Simulation summary

formula & case & functional & remark & result \\
\hline
bare, unpassivated (110) RuAl & C atom (in C10H8Co; bonded to H, 2 C and Co; one of 8 alike) of reacted CoCp2 (split into C10H8Co (on Ru) and 2 × H (on Ru)), 1.00 nm⁻² coverage & RPBE ΔSCF on r²SCAN+rVV10 geometries & not checked against measurements; other products may be lower & core-level C 1s binding-energy shift (relative to C bonded to 4 H in gaseous CH4, after adding the adsorbate-free surface's work function) -1.73 eV \\
hydroxylated monoclinic HfO2(-111), with 2.3 terminal OH and 2.3 bridging OH per nm² & C atom (in C9H17HfN2O3; bonded to H, 2 C and Hf; one of 5 alike) of the adsorbed product of the step O-Hf(C5H5)(NMe2)2* + O3 → O-Hf(C5H5)(NMe2)(NMeCH2-OOOH)* (earlier: HfCp(NMe2)3 binds at O-H and loses NMe2 as HNMe2), coverage 0.76 per nm² & PBEsol ΔSCF on r²SCAN+rVV10 geometries & not checked against measurements; the product may have lower forms & core-level C 1s binding-energy shift (relative to C bonded to H, 2 C and Hf in gaseous HfCp(NMe2)3) -0.23 eV \\
OH-terminated α-cristobalite SiO$_2$(101) bearing 4.9 single Si–OH groups per square nanometer & C atom (in C4H10AlO4; bonded to 3 H and O) of the adsorbed product of the step O-AlMe(OiPr)* + O3 → O-Al(OiPr)(OOOMe)* (earlier: AlMe2(OiPr) monomer binds at O-H and loses Me as CH4), 0.61 nm⁻² coverage & HSE06 ΔSCF on r²SCAN+rVV10 geometries & not checked against measurements; the product may have lower forms & core-level C 1s binding-energy shift (relative to C bonded to 3 H and Al in gaseous AlMe2(OiPr)) 3.13 eV \\
clean Ru(0001) surface & C atom (in C9H15Pt; bonded to 3 C and Pt) of the adsorbed product of the step Pt(MeCp)Me3 → C9H15Pt* + H* (Pt(MeCp)Me3 dissociates at a C-H bond of the ring's methyl), 0.99 nm⁻² coverage & RPBE ΔSCF on r²SCAN+rVV10 geometries & not checked against measurements; the product may have lower forms & core-level C 1s binding-energy shift (relative to C bonded to 3 C and Pt in gaseous Pt(MeCp)Me3, after adding the adsorbate-free surface's work function) -0.20 eV \\
Mo(110), with half a layer of O in threefold hollows (2×1) & C atom (in C6H15O3Si; bonded to 3 H and C; one of 3 alike) of reacted Si(OEt)4 (split into C6H15O3Si (on Mo and O) and C2H5O (on Mo)), coverage 0.89 per nm² & r²SCAN ΔSCF on r²SCAN+rVV10 geometries & not checked against measurements; other products may be lower; the hole is probably overscreened in this small cell; a charge-transfer final state, so the main line may lie higher & core-level C 1s binding-energy shift (relative to C bonded to 3 H and C in gaseous Si(OEt)4, after adding the adsorbate-free surface's work function) 0.38 eV; final-state (screening) part of the C 1s shift (relative to C bonded to 3 H and C in gaseous Si(OEt)4, after adding the adsorbate-free surface's work function) -0.93 eV \\
Si(100)-(2×1):H with H–Si–Si–H dimers & C atom (in C10H10Ni; bonded to H and 2 C, and to Si of the surface; one of 2 alike) of reacted NiCp2 (inserted into a surface Si-Si bond), 0.85 nm⁻² coverage & HSE06 ΔSCF on r²SCAN+rVV10 geometries & not checked against measurements; other products may be lower & core-level C 1s binding-energy shift (relative to C bonded to 4 H in gaseous CH4) -1.86 eV \\
bare Ir(111) & C atom (bonded to 3 H and N; one of 8 alike) of intact adsorbed Zr(NMe2)4, coverage 0.98 per nm² & PBEsol ΔSCF on r²SCAN+rVV10 geometries & not checked against measurements & core-level C 1s binding-energy shift (relative to C bonded to 3 H and N in gaseous Zr(NMe2)4, after adding the adsorbate-free surface's work function) -0.70 eV \\
bare, unpassivated (100) TiN & C atom (bonded to 3 H and S) of intact adsorbed MeSH, 0.86 nm⁻² coverage & PBEsol ΔSCF on r²SCAN+rVV10 geometries & not checked against measurements & core-level C 1s binding-energy shift (relative to C bonded to 3 H and S in gaseous MeSH, after adding the adsorbate-free surface's work function) -2.42 eV \\